Computed values

With r2SCAN+U, we obtain for Ba2FePdO6 (Fm-3m, No. 225) a Pugh's ductility index (B/G) of 1.97, a longitudinal wave speed c_L of 6.13 km s⁻¹, a shear wave velocity of 3.37 km s⁻¹, a Debye-averaged speed of sound of 3.76 km s⁻¹, a Θ_D of 477 K and a minimum lattice thermal conductivity κ_min of 1.3 W m⁻¹ K⁻¹.